DFT results

Compound  Space group  Functional  Calculated bandgap energy [eV]
ZrPtPdIn  F-43m  hybrid DFT (HSE06)  0.00
HfPdCuIn  F-43m  hybrid DFT (HSE06)  0.00